DFT results

Task: estimate the r2SCAN+rVV10 result for perovskite-phase CaTiO₃ with Cd occupying 1 of the Ca sites in 8 formula units (at zero stress, in Pm) (remark: not checked against measurements).
Answer: O-projected weight of the valence band edge 0.94, Ti-projected weight of the conduction band edge 0.93 and O-projected weight of the conduction band edge 0.05